Computed values

The reaction O-H* + Zr(NMe2)4 → O-Zr(NMe2)3* + HNMe2 (Zr(NMe2)4 = tetrakis(dimethylamido)zirconium) at a full inhibitor layer of (dimethylamino)trimethylsilane (bound by SiMe3(NMe2) + H* → SiC3H9* + C2H7N; 2.8 per nm²), less one molecule per cell, on a-SiO₂ with a surface OH coverage of 4.1 per nm² (1.45 nm² cell) was studied in ωB97M-V//r2SCAN+rVV10 (remark: not checked against measurements; from a constrained structure, not a true saddle; one patch of a glass that a learned potential made; the slab has a lower form), where its apparent barrier (transition state vs. separated reactants) equals -0.71 eV and its transition-state energy relative to the adsorbed state equals 0.14 eV.